First-principles data

NO₂Tl (P3₁21) | SG4 | mh* (harmonic average over directions) 1.459 mₑ
AgPdSb₄ (P4/mmm) | DFT-HSE06 | N(E) within ~0.2 eV of EF 0.341 states/eV per atom
Sc6FeSe2 (P-62m) | mBEEF | N(E) within ~0.2 eV of EF 1.072 states/eV per atom
Cs₃ErO₈V₂ (P-3m1) | mBEEF (remark: doubtful: it includes the strain energy of another functional's geometry) | formation enthalpy -2.80 eV/atom
S₆TiZr₂ (P-31c) | r²SCAN+rVV10 | V/N 21.6 Å³/atom
Ge₃La₃Ru₂ (C2/m) | DFT-HSE06 (remark: doubtful: it includes the strain energy of another functional's geometry) | formation enthalpy -0.71 eV/atom
Hg₂Mg₂SeTe₃ (P3m1) | DFT-HSE06 | calculated energy band gap 0.58 eV
CrRh₂Te₄ (C2/m), (100)-plane biaxial strain: -1% | DFT-PBEsol | lattice constant a 12.84 angstrom | lattice parameter b 3.976 angstrom | c-axis lattice parameter 6.901 angstrom | ρ 8.483 g/cm³ | average nearest-neighbour interatomic distance 2.645 angstrom | d_min(Rh–first shell) 2.621 angstrom